Calculated properties

- Ge5SSe2Te2 [Cm]: hybrid DFT (HSE06) calculated band gap 0.67 eV
- Ag2BrCl [Cmmm], cell parameters taken from Na2BrCl: DFT (PBEsol) lowest optical phonon at the zone centre (negative if imaginary) 23.46 cm⁻¹
- AlInN2 [R-3m], (11-20) biaxial strain, ε = +0.8%: DFT (LDA) calculated band gap 1.72 eV; vs experimental value: Al0.5In0.5N (alloy, wurtzite, P63mc): optical gap 2.56 eV (film, sputtered on sapphire, degenerate n-type 10^20-10^21 cm-3, Burstein-Moss shifted)
- SnZnSc2O6 [R3], uniaxial strain ε = -1% along [0001]: MACE-MPA-0 (machine-learned potential) energy relative to the unstrained cell 0.633 meV/atom, uniaxial stress, positive in tension -1.682 GPa